First-principles data

Crystal  Symmetry  Method  Remark  Result
Hg2SiS4(001) surface  I-42m  HSE06, as a correction to r2SCAN+rVV10  about 0.4 eV less on a face of like energy; the crystal distorts in a learned potential  ionisation energy (IE) of the most stable crystal face calculated with HSE06 6.73 eV; electron affinity χ calculated with HSE06 4.65 eV
Al2S3  R-3c  a search for surface states (r2SCAN)  -  computed part of the energy gap Eg taken up by surface states 0.60 eV; computed extension of filled surface states into the gap from the valence band edge 0.13 eV; computed band gap narrowing due to unoccupied surface states 0.47 eV
Ca2TiO4(110) surface  I4/mmm  r2SCAN+rVV10  -  ionization potential 6.08 eV
WTeO6  P2/c  r2SCAN+U  -  magnetization M 0.00 μB per atom